According to DFT (PBEsol), LaCu<sub>2</sub>InGe (P4/nmm, #129) has a stiffness matrix element C33 of 134.9 GPa, a stiffness matrix element C44 of 59.41 GPa, a Poisson's ratio ν<sub>H</sub> in the Hill approximation of 0.275, a v<sub>L</sub> (polycrystal) of 4.544 km/s, a shear sound speed (polycrystalline) of 2.531 km/s and a Debye temperature from elastic wave velocities of 314.3 K.
According to rVV10, Ti<sub>3</sub>Se<sub>2</sub> (I4/mmm, #139) has a stiffness matrix element C33 of 56.44 GPa, a stiffness matrix element C44 of 17.22 GPa and a Poisson's ratio ν<sub>H</sub> in the Hill approximation of 0.234.
According to DFT (PBEsol), Fr<sub>2</sub>RbSb (P6<sub>3</sub>/mmc, #194) has a stiffness matrix element C33 of 21.02 GPa, a stiffness matrix element C44 of 4.34 GPa, a Poisson's ratio ν<sub>H</sub> in the Hill approximation of 0.297, a v<sub>L</sub> (polycrystal) of 1.817 km/s, a shear sound speed (polycrystalline) of 0.976 km/s and a Debye temperature from elastic wave velocities of 86.63 K.
According to DFT (PBEsol), Zr<sub>4</sub>TiN<sub>5</sub> (I4/m, #87) has a stiffness matrix element C33 of 582.5 GPa, a stiffness matrix element C44 of 127.3 GPa, a Poisson's ratio ν<sub>H</sub> in the Hill approximation of 0.250, a v<sub>L</sub> (polycrystal) of 8.297 km/s, a shear sound speed (polycrystalline) of 4.793 km/s and a Debye temperature from elastic wave velocities of 704.8 K.
At the DFT (PBEsol) level, TiRh<sub>4</sub>Al<sub>5</sub> (P4/mmm, #123) shows a stiffness matrix element C33 of 234.9 GPa, a stiffness matrix element C44 of 122.2 GPa, a Poisson's ratio ν<sub>H</sub> in the Hill approximation of 0.270, a v<sub>L</sub> (polycrystal) of 6.572 km/s, a shear sound speed (polycrystalline) of 3.688 km/s and a Debye temperature from elastic wave velocities of 510.8 K.
According to r2SCAN meta-GGA, MgAg<sub>2</sub>TiS<sub>4</sub> (I-4, #82) has a stiffness matrix element C33 of 70.45 GPa, a stiffness matrix element C44 of 15.47 GPa, a Poisson's ratio ν<sub>H</sub> in the Hill approximation of 0.402, a v<sub>L</sub> (polycrystal) of 4.517 km/s, a shear sound speed (polycrystalline) of 1.832 km/s and a Debye temperature from elastic wave velocities of 218.2 K.
At the r2SCAN meta-GGA level, Mg6SSe5 (P31m) shows a stiffness matrix element C33 of 79.67 GPa, a stiffness matrix element C44 of 16.63 GPa, a Poisson's ratio ν<sub>H</sub> in the Hill approximation of 0.344, a v<sub>L</sub> (polycrystal) of 4.951 km/s, a shear sound speed (polycrystalline) of 2.413 km/s and a Debye temperature from elastic wave velocities of 274.1 K.
According to DFT (PBEsol), SrCaZn<sub>2</sub>Si<sub>2</sub> (P-3m1, #164) has a stiffness matrix element C33 of 63.81 GPa, a stiffness matrix element C44 of 41.05 GPa, a Poisson's ratio ν<sub>H</sub> in the Hill approximation of 0.193, a v<sub>L</sub> (polycrystal) of 5.366 km/s, a shear sound speed (polycrystalline) of 3.309 km/s and a Debye temperature from elastic wave velocities of 389.7 K.
According to DFT (PBEsol), Zr<sub>4</sub>SnPN<sub>2</sub> (P-6m2, #187) has a stiffness matrix element C33 of 301.6 GPa, a stiffness matrix element C44 of 121.6 GPa, a Poisson's ratio ν<sub>H</sub> in the Hill approximation of 0.263, a v<sub>L</sub> (polycrystal) of 6.468 km/s, a shear sound speed (polycrystalline) of 3.670 km/s and a Debye temperature from elastic wave velocities of 483.4 K.
According to r2SCAN meta-GGA, TiAg<sub>5</sub> (P4/mmm, #123) has a stiffness matrix element C33 of 132.8 GPa, a stiffness matrix element C44 of 54.43 GPa, a Poisson's ratio ν<sub>H</sub> in the Hill approximation of 0.374, a v<sub>L</sub> (polycrystal) of 3.966 km/s, a shear sound speed (polycrystalline) of 1.782 km/s and a Debye temperature from elastic wave velocities of 232.0 K.
At the r2SCAN meta-GGA level, ScFeSi (I4/mmm, #139) shows a stiffness matrix element C33 of 181.1 GPa, a stiffness matrix element C44 of 52.75 GPa, a Poisson's ratio ν<sub>H</sub> in the Hill approximation of 0.236, a v<sub>L</sub> (polycrystal) of 6.828 km/s, a shear sound speed (polycrystalline) of 4.013 km/s and a Debye temperature from elastic wave velocities of 531.2 K.
According to DFT (PBEsol), MnAuAg (I4mm, #107) has a stiffness matrix element C33 of 182.1 GPa, a stiffness matrix element C44 of 70.34 GPa and a maximum local spin moment of 3.906 Bohr magnetons.
According to HSE06 hybrid DFT, ZrW2MoN2 (P4mm) has a stiffness matrix element C33 of 329.4 GPa, a stiffness matrix element C44 of 105.8 GPa and a Poisson's ratio ν<sub>H</sub> in the Hill approximation of 0.364.
According to DFT (PBEsol), CaNiPN (P4/nmm, #129) has a stiffness matrix element C33 of 275.6 GPa, a stiffness matrix element C44 of 77.39 GPa, a Poisson's ratio ν<sub>H</sub> in the Hill approximation of 0.275, a v<sub>L</sub> (polycrystal) of 7.021 km/s, a shear sound speed (polycrystalline) of 3.909 km/s and a Debye temperature from elastic wave velocities of 547.9 K.
According to DFT (PBEsol), Nb<sub>6</sub>WPd (I4/mmm, #139) has a stiffness matrix element C33 of 302.8 GPa, a stiffness matrix element C44 of 66.87 GPa, a Poisson's ratio ν<sub>H</sub> in the Hill approximation of 0.352, a v<sub>L</sub> (polycrystal) of 5.339 km/s, a shear sound speed (polycrystalline) of 2.549 km/s and a Debye temperature from elastic wave velocities of 332.4 K.
According to DFT (PBEsol), La<sub>3</sub>AuGa<sub>3</sub>Ge<sub>2</sub> (P-62m, #189) has a stiffness matrix element C33 of 145.6 GPa, a stiffness matrix element C44 of 58.15 GPa and a Poisson's ratio ν<sub>H</sub> in the Hill approximation of 0.345.